Within r2SCAN, Cd2SSe in Cm (Cm order with 56% unlike pairs) is found to have an energy relative to the Cm order with 44% unlike pairs of -1.777 meV/atom.

Al2GaN3 in #8 (Cm atomic arrangement with 50% mixed pairs) was studied in PBE+D3 (remark: doubtful: it includes the strain energy of another functional's geometry), where its energy relative to the Cm order with 44% unlike pairs equals -3.946 meV/atom.